Computed values

Calculations on Mn-doped antipolar orthorhombic Pbca Hf0.5Zr0.5O2 with 3.12% Mn on the cation sites and 1.56% charge-compensating O vacancies on the O sites (fully relaxed, single Zr16Hf15MnO63 SQS) with HSE06 on r2SCAN+rVV10 geometries (remark: not checked against measurements) yield a calculated band gap (counting any defect levels) of 3.91 eV. With HSE06 on r2SCAN+rVV10 geometries, we obtain for wz-Al0.67Sc0.33N with a cation-site B concentration of 16.7% ((0001) film, -3% biaxial strain, Al24Sc16B8N48 SQS cell, homogeneous polarization switching via the h-BN-like structure) a calculated band gap (at the transition state) of 3.37 eV.